Compound; Space group; System; Functional; Theoretical energy band gap [eV]; experiment
FeBi2F8; #12; (001) face, 8.8 Å thick; HISS; 4.16; -
CoPt; #129; -; HSE06; 0.00; CoPt (P4/mmm): band gap 0 eV (metallic, no gap)
Sr2CaO3; #164; -; HLE16; 4.56; -
CsSrBi; #129; (100) face, 11.4 Å thick; HSE06; 1.01; -